Calculated properties

| crystal | symmetry | method | result |
|---|---|---|---|
| TaAgAu4 | P4/mmm | r2SCAN | Ta 5d orbital occupancy per atom 4.1; occupied Ta 5d band center relative to the Fermi level -2.69 eV; Ag 4d orbital occupancy per atom 9.9; occupied Ag 4d band center relative to the Fermi level -4.56 eV; Au 5d orbital occupancy per atom 9.7; occupied Au 5d band center relative to the Fermi level -4.67 eV |
| MnTiSe4 | C2/m, no. 12 | r²SCAN+rVV10 | elastic stiffness constant C46 -13.1 GPa |